First-principles data

[HSE06] MgO in Fm-3m, Li on Mg's site next to interstitial H, charge -1, spin 1/2, about C3v symmetry (remark: this charge is never the stable one): net spin magnetization summed over all H sites = 0.53 electrons, net spin magnetization summed over all Li sites = 0.01 electrons, net spin magnetization summed over all Mg sites = 0.02 electrons, net spin magnetization summed over all O sites = 0.43 electrons